{"compound": "Li4In2PbSn", "space_group": "R-3m, #166", "method": "GGA-PBE", "volume [Å³/atom]": 21}